Computed values

compound	space group	system	method	remark	result
AlInS3	R3m	-	r2SCAN+D3(BJ)	-	directionally averaged hole effective mass (harmonic mean) 0.654 mₑ
B4SbAsP2	Pm	+3% shear strain between [010] and [001]	TASK	-	directionally averaged hole effective mass (harmonic mean) 0.285 mₑ
ordered Ba0.5Sr0.5Se0.75Te0.25	Pmmm	+1% isotropic strain within the (001) plane	PBEsol	-	directionally averaged hole effective mass (harmonic mean) 0.407 mₑ; strain energy per atom 1.340 meV atom⁻¹; mean in-plane stress (negative in compression) 0.744 GPa
RhAgCs2F6	Fm-3m	-	LDA+U	doubtful	directionally averaged hole effective mass (harmonic mean) 5.412 mₑ
NbAgN2	R-3m	-	PBEsol	-	directionally averaged hole effective mass (harmonic mean) 0.276 mₑ
KYO2	P63/mmc	-	PBEsol	doubtful	directionally averaged hole effective mass (harmonic mean) 1.402 mₑ
ordered As2S1.5Te1.5	-	two-dimensional structure, isotropic in-plane strain of -3%	LDA	-	directionally averaged hole effective mass (harmonic mean) 0.330 mₑ; strain energy per atom 11.10 meV atom⁻¹; average in-plane stress σ_2D (+ tensile, − compressive) -2.191 N/m
Ba2CN2Cl2	C2/m	on the lattice of Eu2CN2Cl2	optB86b-vdW+U+SOC	-	directionally averaged hole effective mass (harmonic mean) 2.579 mₑ
TlOsBr6	R-3m	uniaxial [11-20] strain of +0.75%	PBEsol	doubtful	directionally averaged hole effective mass (harmonic mean) 1.194 mₑ
ZnLaCsF6	P312	-	r²SCAN	doubtful	directionally averaged hole effective mass (harmonic mean) 8.424 mₑ
La2WO6	Pmn21	-2.25% biaxial strain in the (001) plane	rev-vdW-DF2	doubtful	directionally averaged hole effective mass (harmonic mean) 2.313 mₑ
MgCN2	R-3m	uniaxial [0001] strain of -2%	vdW-DF-cx	-	directionally averaged hole effective mass (harmonic mean) 1.206 mₑ; strain energy per atom 4.721 meV atom⁻¹; stress along the uniaxial loading direction (positive for tension) -6.711 GPa
SrAsH	R3m	-	r2SCAN-L	-	directionally averaged hole effective mass (harmonic mean) 0.305 mₑ; median optical transition energy 4.351 eV
CBrN	Pmmn	under an applied pressure of 1.5 GPa	rVV10	doubtful	directionally averaged hole effective mass (harmonic mean) 1.372 mₑ
K2ScInO4	P-6m2	+2% biaxial strain in the (0001) plane, other dimensions held	HSE06	doubtful	directionally averaged hole effective mass (harmonic mean) 1.246 mₑ
GaAgSe2O8	C2/m	-	HSE06	doubtful	directionally averaged hole effective mass (harmonic mean) 3.338 mₑ
CdSiCl6	R-3	-	r²SCAN	-	directionally averaged hole effective mass (harmonic mean) 1.849 mₑ; shear modulus (VRH average) 18.67 GPa; VRH Young's modulus 47.34 GPa; stiffness matrix element C11 53.33 GPa; stiffness matrix element C12 16.22 GPa
YHCl2	P63/mmc	-	r2SCAN+D3(BJ)	-	directionally averaged hole effective mass (harmonic mean) 2.037 mₑ
K2InBiI6	R3	-	r²SCAN	-	directionally averaged hole effective mass (harmonic mean) 0.235 mₑ
C16H8Br2As2O2	P21/c	-	LDA	doubtful: the cells may differ in a second way, such as a distortion that only some of them made, so their differences needn't come from the stated change	directionally averaged hole effective mass (harmonic mean) 0.613 mₑ
AlB4N5	I-4	-1.5% uniaxial strain along [001]	GFN1-xTB (tight binding)	-	directionally averaged hole effective mass (harmonic mean) 0.933 mₑ; strain energy per atom 2.110 meV atom⁻¹; stress along the uniaxial loading direction (positive for tension) -6.506 GPa
C4H9N	P21/c	sheared by +4.5% between the [100] and [010] axes	rVV10	doubtful: the cell isn't fully relaxed	directionally averaged hole effective mass (harmonic mean) 3.030 mₑ; strain energy per atom 0.330 meV atom⁻¹; shear stress component 0.295 GPa
CO2 phase I	-	-	r2SCAN+D3(BJ)	doubtful	directionally averaged hole effective mass (harmonic mean) 4.271 mₑ
KAlSiO4	I-4	-	LDA	-	directionally averaged hole effective mass (harmonic mean) 2.572 mₑ
CdSrK2Sb2	P-4m2	-	AK13	doubtful	directionally averaged hole effective mass (harmonic mean) 0.815 mₑ
TiZrThO6	Cm	uniaxial [100] strain of -1.6%	PBEsol	-	directionally averaged hole effective mass (harmonic mean) 1.537 mₑ; strain energy per atom 1.654 meV atom⁻¹; stress along the uniaxial loading direction (positive for tension) -2.358 GPa
Au4RbFr3	Pmmm	-	PBEsol	-	directionally averaged hole effective mass (harmonic mean) 0.163 mₑ; shear modulus (VRH average) 8.57 GPa; VRH Young's modulus 21.76 GPa; ν_VRH 0.270; speed of sound (longitudinal, polycrystalline) 1.754 km s⁻¹
MnNaPO5	P-1	sheared by +3% between the [001] and [010] axes	PBEsol	doubtful	directionally averaged hole effective mass (harmonic mean) 1.322 mₑ
Sb2O3	P63mc	-	PBEsol	-	directionally averaged hole effective mass (harmonic mean) 0.877 mₑ
ordered CuZn0.5Cd0.5GaS3	P1	-1.2% isotropic strain within the (001) plane	PBEsol	-	directionally averaged hole effective mass (harmonic mean) 0.344 mₑ; strain energy per atom 2.760 meV atom⁻¹; mean in-plane stress (negative in compression) -1.920 GPa
ZnCs2I4	P21/m	-	PBEsol	-	directionally averaged hole effective mass (harmonic mean) 0.681 mₑ; shear modulus (VRH average) 3.87 GPa; VRH Young's modulus 10.00 GPa; ν_VRH 0.292; speed of sound (longitudinal, polycrystalline) 1.730 km s⁻¹
SnGeSi10	P3m1	-	MS0	-	directionally averaged hole effective mass (harmonic mean) 0.275 mₑ